Calculated properties

NiAs-type MoN [P63/mmc, #194]; PBEsol+SOC; electronic DOS in a window of about ±0.2 eV centered on the Fermi energy: 0.460 states/eV per atom
VZrS2Se2 [P-3m1], +3% biaxial strain in the (0001) plane; PBE; electronic DOS in a window of about ±0.2 eV centered on the Fermi energy: 0.524 states/eV per atom; spin polarisation in the vicinity of the Fermi level: 77.82 %; largest atomic spin magnetic moment: 1.424 μB
trigonal VMoSSe3 [P3m1, #156], +2% equibiaxial strain in (0001); r2SCAN+rVV10; electronic DOS in a window of about ±0.2 eV centered on the Fermi energy: 0.146 states/eV per atom; spin polarisation in the vicinity of the Fermi level: 19.86 %; largest atomic spin magnetic moment: 1.142 μB
orthorhombic CuAg2Co [Pmm2, #25], 3 GPa; WC; electronic DOS in a window of about ±0.2 eV centered on the Fermi energy: 0.923 states/eV per atom; spin polarisation in the vicinity of the Fermi level: -66.47 %; largest atomic spin magnetic moment: 1.627 μB
ZrVC2 [P4/mmm]; PBE; electronic DOS in a window of about ±0.2 eV centered on the Fermi energy: 0.471 states/eV per atom; ⟨v_F⟩: 4.076 10⁵ m/s
Ag2Cu3NiSn2 [Pm]; PBE; electronic DOS in a window of about ±0.2 eV centered on the Fermi energy: 0.339 states/eV per atom
NbTaTe4 [R3m], at 1.5 GPa; vdW-DF-C09; electronic DOS in a window of about ±0.2 eV centered on the Fermi energy: 0.848 states/eV per atom
trigonal VTiBa2S6 [P-3m1, #164], +1% equibiaxial strain in (0001); PBE (remark: doubtful); electronic DOS in a window of about ±0.2 eV centered on the Fermi energy: 0.339 states/eV per atom; spin polarisation in the vicinity of the Fermi level: 34.53 %
tetragonal Ga2FeMn [P4/mmm, #123]; PBE; electronic DOS in a window of about ±0.2 eV centered on the Fermi energy: 0.784 states/eV per atom; ⟨v_F⟩: 2.920 10⁵ m/s; spin polarisation in the vicinity of the Fermi level: -63.65 %; largest atomic spin magnetic moment: 2.357 μB
cubic In3Y [Fm-3m, #225], 3 GPa; LDA (VWN); electronic DOS in a window of about ±0.2 eV centered on the Fermi energy: 0.691 states/eV per atom; ⟨v_F⟩: 7.078 10⁵ m/s
VTiN2 [P-3m1]; PBEsol (remark: doubtful); electronic DOS in a window of about ±0.2 eV centered on the Fermi energy: 0.773 states/eV per atom
HfWN2 [P-6m2]; PBE; electronic DOS in a window of about ±0.2 eV centered on the Fermi energy: 0.290 states/eV per atom; ⟨v_F⟩: 2.657 10⁵ m/s; VRH shear modulus G: 153.3 GPa; Young's modulus (Voigt–Reuss–Hill average): 391.6 GPa; single-crystal elastic constant C11: 542.7 GPa; single-crystal elastic constant C12: 194.8 GPa
NbWSSe3 [P3m1], +3% biaxial strain in the (0001) plane; LDA; electronic DOS in a window of about ±0.2 eV centered on the Fermi energy: 0.510 states/eV per atom
ZrAl [P4/mmm], -1.6% uniaxial strain along [001]; PBEsol; electronic DOS in a window of about ±0.2 eV centered on the Fermi energy: 0.751 states/eV per atom; ⟨v_F⟩: 4.855 10⁵ m/s; strain energy per atom: 1.782 meV atom⁻¹; applied uniaxial stress (σ > 0 for tension): -1.908 GPa
cubic In2O [Pn-3m, #224]; optB88-vdW+U; electronic DOS in a window of about ±0.2 eV centered on the Fermi energy: 0.584 states/eV per atom
hexagonal InSe [P63/mmc, #194], initially wurtzite; PBE+D3; electronic DOS in a window of about ±0.2 eV centered on the Fermi energy: 0.516 states/eV per atom; ⟨v_F⟩: 5.963 10⁵ m/s; single-crystal elastic constant C11: 35.14 GPa; single-crystal elastic constant C12: 50.50 GPa; single-crystal elastic constant C13: 23.11 GPa; single-crystal elastic constant C33: 96.02 GPa
fluorite-type CoSi2 [Fm-3m], +0.75% biaxial strain in the (001) plane; PBE; electronic DOS in a window of about ±0.2 eV centered on the Fermi energy: 0.353 states/eV per atom; ⟨v_F⟩: 7.295 10⁵ m/s; strain energy per atom: 0.811 meV atom⁻¹; average in-plane stress (σ_xx + σ_yy)/2 (tensile > 0): 1.411 GPa
trigonal GaAgSeTe [P3m1, #156], uniaxial strain ∥ [0001]: -2.4%; PBEsol; electronic DOS in a window of about ±0.2 eV centered on the Fermi energy: 0.360 states/eV per atom; ⟨v_F⟩: 6.384 10⁵ m/s; applied uniaxial stress (σ > 0 for tension): -1.639 GPa
monoclinic MoWTi2Si4 [Pm, #6], +3% equibiaxial strain in (001); PBE; electronic DOS in a window of about ±0.2 eV centered on the Fermi energy: 0.444 states/eV per atom; strain energy per atom: 23.49 meV atom⁻¹; average in-plane stress (σ_xx + σ_yy)/2 (tensile > 0): 8.655 GPa
rhombohedral AuAg [R-3m, #166]; AM05; electronic DOS in a window of about ±0.2 eV centered on the Fermi energy: 0.260 states/eV per atom; ⟨v_F⟩: 13.86 10⁵ m/s
OsIrTe4 [P2/m]; optB88-vdW; electronic DOS in a window of about ±0.2 eV centered on the Fermi energy: 0.879 states/eV per atom
cubic W [Im-3m, #229]; PBE; electronic DOS in a window of about ±0.2 eV centered on the Fermi energy: 0.449 states/eV per atom; ⟨v_F⟩: 7.864 10⁵ m/s
hexagonal Cr2CN [P-6m2, #187], uniaxial strain ∥ [0001]: -3%; PBE; electronic DOS in a window of about ±0.2 eV centered on the Fermi energy: 0.483 states/eV per atom; strain energy per atom: 18.04 meV atom⁻¹; applied uniaxial stress (σ > 0 for tension): -23.14 GPa
tetragonal RuTiSr2O6 [P4/mmm, #123], 1.5 GPa; AM05; electronic DOS in a window of about ±0.2 eV centered on the Fermi energy: 0.383 states/eV per atom; spin polarisation in the vicinity of the Fermi level: 9.13 %; largest atomic spin magnetic moment: 0.171 μB